Calculated properties

r2SCAN+rVV10 predicts that TiO₂ (α-PbO₂ prototype, 8 f.u.) with 2 In-for-Ti and 1 W-for-Ti substitutions (most favorable arrangement found, P1 symmetry, no external stress) (remark: not checked against measurements; the α-PbO2-type cell's phonons weren't tested) has a smallest unit cell dimension of 4.639 Å, an intermediate unit-cell length of 5.000 Å, a longest cell parameter of 5.647 Å, a V/Z of 32.73 Å^3 and a maximum displacement from an ideal lattice site of 0.24 Å.
r2SCAN+rVV10 predicts that brookite TiO2 with 2 Dy for Ti and 1 O vacancy in 8 formula units (lowest arrangement found, stress-free, space group P-1) (remark: not checked against measurements; the brookite cell is probably only metastable; the brookite cell is partly reconstructed; the brookite cell's phonons weren't tested) has a smallest unit cell dimension of 5.618 Å, an intermediate unit-cell length of 5.623 Å, a longest cell parameter of 9.840 Å, a V/Z of 38.36 Å^3 and a maximum displacement from an ideal lattice site of 1.25 Å.
r2SCAN+rVV10 predicts that TiO₂ (α-PbO₂ prototype, 8 f.u.) with 1 Y-for-Ti and 1 Sb-for-Ti substitutions (most favorable arrangement found, C2 symmetry, no external stress) (remark: not checked against measurements; the α-PbO2-type cell's phonons weren't tested) has a smallest unit cell dimension of 4.663 Å, an intermediate unit-cell length of 4.992 Å, a longest cell parameter of 5.567 Å, a V/Z of 32.40 Å^3 and a maximum displacement from an ideal lattice site of 0.34 Å.
r2SCAN+rVV10 predicts that TiO₂ (α-PbO₂ prototype, 8 f.u.) with 4 Sc-for-Ti and 4 Sb-for-Ti substitutions (stress-free P2/c cell, most stable atomic arrangement found) (remark: not checked against measurements; the α-PbO2-type cell's phonons weren't tested) has a smallest unit cell dimension of 4.775 Å, an intermediate unit-cell length of 5.167 Å, a longest cell parameter of 5.641 Å, a V/Z of 34.76 Å^3 and a maximum displacement from an ideal lattice site of 0.14 Å.
r2SCAN+rVV10 predicts that Sc/Ta co-substituted anatase TiO₂ with 4 Sc and 4 Ta on the Ti sublattice per 8 f.u. (stress-free P2/c cell, most stable atomic arrangement found) (remark: not checked against measurements) has a smallest unit cell dimension of 3.925 Å, an intermediate unit-cell length of 3.925 Å, a longest cell parameter of 10.184 Å, a V/Z of 39.21 Å^3 and a maximum displacement from an ideal lattice site of 0.09 Å.
r2SCAN+rVV10 gives anatase TiO2 with 1 Be for Ti and 2 Ta for Ti in 16 formula units (lowest arrangement found, stress-free, space group P1) (remark: not checked against measurements) a smallest unit cell dimension of 3.797 Å, an intermediate unit-cell length of 3.797 Å, a longest cell parameter of 9.518 Å, a V/Z of 34.31 Å^3 and a maximum displacement from an ideal lattice site of 0.88 Å.
r2SCAN+rVV10 gives anatase TiO₂:Ba,H (1 Ba replacing Ti, 2 interstitial H, 16-formula-unit cell) (most favorable arrangement found, C2 symmetry, no external stress) (remark: not checked against measurements) a smallest unit cell dimension of 3.760 Å, an intermediate unit-cell length of 3.760 Å, a longest cell parameter of 10.205 Å, a V/Z of 36.06 Å^3 and a maximum displacement from an ideal lattice site of 0.99 Å.
r2SCAN+rVV10 predicts that α-PbO2-type TiO2 with 1 Bi for Ti and 1 Ta for Ti in 8 formula units (lowest arrangement found, stress-free, space group P1) (remark: not checked against measurements; the α-PbO2-type cell is partly reconstructed; the α-PbO2-type cell's phonons weren't tested) has a smallest unit cell dimension of 4.664 Å, an intermediate unit-cell length of 4.999 Å, a longest cell parameter of 5.532 Å, a V/Z of 32.20 Å^3 and a maximum displacement from an ideal lattice site of 0.78 Å.
r2SCAN+rVV10 predicts that the 8-formula-unit anatase TiO₂ supercell with 1 Zr substituted for Ti (sp. gr. P4̄2m, zero applied stress) (remark: not checked against measurements) has a smallest unit cell dimension of 3.801 Å, an intermediate unit-cell length of 3.801 Å, a longest cell parameter of 9.701 Å, a V/Z of 35.04 Å^3 and a maximum displacement from an ideal lattice site of 0.12 Å.
r2SCAN+rVV10 gives anatase TiO2 with 1 Pb for Ti and 2 interstitial H in 8 formula units (lowest arrangement found, stress-free, space group P2) (remark: not checked against measurements) a smallest unit cell dimension of 3.753 Å, an intermediate unit-cell length of 3.753 Å, a longest cell parameter of 10.703 Å, a V/Z of 37.67 Å^3 and a maximum displacement from an ideal lattice site of 1.01 Å.
r2SCAN+rVV10 predicts that anatase TiO₂:Be,H (1 Be replacing Ti, 2 interstitial H, 8-formula-unit cell) (most favorable arrangement found, P1 symmetry, no external stress) (remark: not checked against measurements) has a smallest unit cell dimension of 3.659 Å, an intermediate unit-cell length of 3.825 Å, a longest cell parameter of 9.622 Å, a V/Z of 33.65 Å^3 and a maximum displacement from an ideal lattice site of 0.70 Å.
r2SCAN+rVV10 predicts that α-PbO2-type TiO2 with 2 W for Ti and 1 Ti vacancy in 8 formula units (lowest arrangement found, stress-free, space group P1) (remark: not checked against measurements; the α-PbO2-type cell's phonons weren't tested) has a smallest unit cell dimension of 4.565 Å, an intermediate unit-cell length of 4.917 Å, a longest cell parameter of 5.602 Å, a V/Z of 31.42 Å^3 and a maximum displacement from an ideal lattice site of 0.22 Å.